Simulation summary

CaMn6Ge6 (space group P6/mmm) was studied in DFT-r2SCAN, where its colour CIELAB (L*) equals 77, its colour CIELAB (a*) equals 2, its colour CIELAB (b*) equals 4 and its colour CIELAB (C*) equals 4.
Within r²SCAN+rVV10, RbKRuBr6 (space group C2) is found to have an electron mass (along b) of 16 m_e, an electron mass (at 7° from c) of 26 m_e and an electron mass (at 7° from the normal to the bc plane) of 37 m_e.
Within DFT-r2SCAN, La3RhGa3Ge2 (space group P-62m) is found to have a permittivity at 633 nm (ε1) of 11 and a permittivity at 633 nm (ε2) of 29.
Cr7(PO4)6 (space group P-1) was studied in r²SCAN+U, where its electrons per atom (filled shells, Cr 3d) equals 4.2, its band centre from the valence band top (filled shells, Cr 3d) equals -3.62 eV, its electrons per atom (filled shells, P 3p) equals 1.0, its band centre from the valence band top (filled shells, P 3p) equals -8.23 eV, its electrons per atom (filled shells, O 2p) equals 5.0 and its band centre from the valence band top (filled shells, O 2p) equals -6.04 eV.